{"formula": "RhAsTe", "sg": "Pmn21, #31", "xc": "r2SCAN-L", "N(E) within ~0.2 eV of EF [states/eV per atom]": 0.117}
{"formula": "Sr2CdO3", "sg": "I4/mmm, #139", "case": "external pressure of 8 GPa", "xc": "r²SCAN", "cell volume per atom [Å^3/atom]": 14.8}
{"formula": "Ba2Zn2SiPb", "sg": "P-6m2", "case": "+2.25% shear strain between [1-100] and [11-20]", "xc": "N12", "theoretical energy gap [eV]": 0.00}
{"formula": "K2OsO2BrCl3", "sg": "Fmm2, #42", "xc": "MS0", "remark": "doubtful", "hole effective mass mh* harmonically averaged over directions [m₀]": 2.234}
{"formula": "NaNiO2", "sg": "P21/c, #14", "xc": "PBEsol", "remark": "without LO-TO splitting", "top zone-centre optical mode [1/cm]": 554}
{"formula": "Fe7Pt", "sg": "Im-3m, #229", "xc": "HSE06", "heat of formation [eV/atom]": -0.19}
{"formula": "FePt4Ni4", "sg": "I4/mmm, #139", "xc": "r²SCAN", "N(E) within ~0.4 eV of EF [states/eV per atom]": 0.702, "electron spin polarization in an energy window around EF [%]": -50.52, "G_VRH [GPa]": 102.2, "isotropic Young's modulus in the Voigt–Reuss–Hill (VRH) scheme [GPa]": 267.6, "elastic stiffness constant C11 [GPa]": 388.5, "elastic stiffness constant C12 [GPa]": 127.7}
{"formula": "Sr2CuO4", "sg": "I4/mmm", "case": "at 16 GPa", "xc": "PBEsol", "lowest optical phonon frequency at Γ (imaginary shown as negative) [1/cm]": 143.6}